Crystal, Space group, Functional, Result
K2Al4SnTe8, "P4, No. 75", DFT-r2SCAN, calculated density 4.51 g/cm3; energy above the convex hull of competing phases 38 meV/atom; E_coh per atom 3.20 eV per atom
Hf3NiO, "Cmcm, No. 63", DFT-r2SCAN, calculated density 13.14 g/cm3; energy above the convex hull of competing phases -4 meV/atom; E_coh per atom 6.68 eV per atom; DOS(E_F) 0.62 per eV per atom
Ba2RhCd, P21/m, DFT-r2SCAN, calculated density 5.93 g/cm3; energy above the convex hull of competing phases 20 meV/atom; E_coh per atom 2.92 eV per atom; DOS(E_F) 0.51 per eV per atom
CdSb-type ZnAs, -, r²SCAN+rVV10, calculated density 6.08 g/cm3; energy above the convex hull of competing phases 7 meV/atom; E_coh per atom 2.56 eV per atom
CaAlSi4, R-3m, DFT-r2SCAN, calculated density 2.34 g/cm3; E_coh per atom 4.26 eV per atom; DOS(E_F) 0.039 per eV per atom
V6MnFe3, "R-3m, No. 166", DFT-r2SCAN, calculated density 7.00 g/cm3; energy above the convex hull of competing phases 65 meV/atom; E_coh per atom 4.58 eV per atom; DOS(E_F) 0.66 per eV per atom
MgCu2Ge, "P6_3/mmc, No. 194", DFT-r2SCAN, calculated density 6.32 g/cm3; energy above the convex hull of competing phases 61 meV/atom; E_coh per atom 3.44 eV per atom; DOS(E_F) 0.32 per eV per atom
MgNiMnF6, Pmn21, r²SCAN+U, calculated density 3.96 g/cm3; energy above the convex hull of competing phases 9 meV/atom